Formula, System, Theory, Remark, Result
a shorted capacitor of tetragonal (P4mm) KNbO3 (001) between Ag(001) electrodes, "16 cation planes thick, ending in NbO2 below and KO above, fcc Ag strained to fit the film, abrupt single-domain model, polarized toward the top interface", TASK on r²SCAN+rVV10 geometries, "the same calculation in HSE06 missed its lab check; sensitive to the k-mesh; carriers spilled into the film in r2SCAN+rVV10, so barriers and fields reflect a pinned band edge, not the interface", electron barrier (interface that the polarization points away from) -0.61 eV; electron barrier (interface that the polarization points toward) 0.78 eV; hole barrier (interface that the polarization points away from) 3.06 eV; hole barrier (interface that the polarization points toward) 1.67 eV
"HfCl4 on OH/H-terminated Ge(100)-(2×1), one of each per dimer, with the OH groups all on one side of the dimer row", "intact molecule, surface coverage 0.78 nm^-2", r²SCAN+rVV10, "at best metastable, as a reacted form is lower in r2SCAN+rVV10", net Bader charge on the adsorbate -0.10 e; vacuum level shift on adsorption 1.19 eV
aqueous-phase scission of the silicon–oxygen bond in Si(OH)2F-OSiH3 (a molecular model for SiO2) by the OH⁻ ion, "2 additional explicit H₂O, etchant at 1 mol L⁻¹, associative reaction path", LC-ωPBE-D3(BJ)/SMD//B3LYP-D4, this method missed its lab check; the change with temperature is unreliable, "log10 of the Eyring rate per bond in s⁻¹ (80 °C, 1 mol/L of etchant) 3.9"
V_O in TiN(001)/a-Ta2O5/TiN(001) with 5.2 additional O/nm², "interface #2, 8.4 Å from the electrode's outermost atomic layer, in amorphous Ta2O5, CN = 3 (Ta), 8.6×10¹³/cm²", LAK, one site in one model, charge state at the electrode's Fermi level 2 e; number of Bader electrons that the electrode gains from the defect 0.59
SiCl adsorbed on Rh(211), 1.07 nm² surface supercell, RPBE//rev-vdW-DF2, the surface itself rearranges, "mean formation energy per adsorbate (11.2 per nm², against SiH4(g), HCl(g) and H2(g)) -1.62 eV"
gaseous In(allyl)Me2, name: (allyl)dimethylindium, B2GP-PLYP-D3(BJ)//ωB97X-D3(BJ), not checked against measurements, vertical ionization energy 7.98 eV; adiabatic ionization energy 7.04 eV; adiabatic electron affinity (the anion is rearranged) 0.45 eV; anion vertical detachment energy (the anion is rearranged) 1.12 eV
gas-phase dissociative ionization e⁻ + VMe → V⁺ + CH3 + 2 e⁻, -, CCSD(T)//ωB97X-D3(BJ), not checked against measurements, thermochemical threshold energy at 0 K 9.00 eV
added Ag atom in a-Si:H (H content 10 at.%), "q = +1, mean over supercells", HSE06 on r²SCAN geometries, not checked against measurements; a learned potential made the glass, barrier to migrate 10 Å from its lowest site 1.17 eV